Computed values

| Formula | Case | Functional | Remark | Result |
|---|---|---|---|---|
| bare MgO(100) surface | C atom (bonded to 3 H and C; one of 2 alike) of intact adsorbed iPrOH, surface concentration Γ = 0.71 nm⁻² | HSE06 ΔSCF on r2SCAN+rVV10 geometries | not checked against measurements | core-level C 1s binding-energy shift relative to C bonded to 3 H and C in gaseous iPrOH, a mean over 2 such atoms -0.82 eV |
| bare AlN(10-10) | C atom (in C4H10Al; bonded to 3 H and C; C-C 1.54 Å) of reacted AlEt3 (split into C4H10Al (on Al and N) and C2H5 (on Al)), coverage 1.08 per nm² | HSE06 ΔSCF on r2SCAN+rVV10 geometries | not checked against measurements; other products may be lower | carbon 1s core-electron binding energy shift (ΔCEBE) relative to the C site bonded to 3 H and one C in gaseous Al(C2H5)3 0.01 eV |
| (0001) surface of ruthenium with every fcc hollow occupied by one hydrogen atom | C atom (in a molecule with no bond to the surface; bonded to 3 H and O; 7.3 Å above the adsorbate-free surface's top heavy atom) of intact adsorbed Hf(OMe)4, surface concentration Γ = 0.99 nm⁻² | RPBE ΔSCF on r2SCAN+rVV10 geometries | not checked against measurements; the hole is probably overscreened in this small cell; a charge-transfer final state, so the main line may lie higher | core-level C 1s binding-energy shift (relative to C bonded to 3 H and O in gaseous Hf(OMe)4, after adding the adsorbate-free surface's work function) 0.27 eV |
| bare Rh(111) slab | C atom (in CH3; bonded to 3 H, and to Rh of the surface) of the adsorbed product of the step SiMe3* → SiMe2* + Me* (earlier: SiMe3(NMe2) dissociates at its bond to NMe2), surface concentration Γ = 1.01 nm⁻² | PBEsol ΔSCF on r2SCAN+rVV10 geometries | not checked against measurements; the product may have lower forms | core-level C 1s binding-energy shift (relative to C bonded to 3 H and Si in gaseous SiMe3(NMe2), after adding the adsorbate-free surface's work function) -1.51 eV |